First-principles data

According to r2SCAN meta-GGA, trigonal Ba₃InHf₂O₉ (P3̄m1, No. 164) has an elastic modulus c11 of 246 GPa, an elastic modulus c12 of 88.8 GPa, an elastic modulus c13 of 98.1 GPa, an elastic modulus c33 of 241 GPa, an elastic modulus c44 of 84.7 GPa and an elastic modulus c14 of -10.5 GPa.
At the r2SCAN meta-GGA level, cubic Zr₄C₃N (Pm3̄m, No. 221) shows an unscreened Drude plasma frequency ħω_p of 4.69 eV, a lowest plasmon energy of 15.81 eV, an absorptance averaged over the solar spectrum in the opaque limit of 55 %, a visible light transmittance of a 10 nm film of 42 % and an average imaginary part of the interband relative permittivity (800–2500 nm) of 14.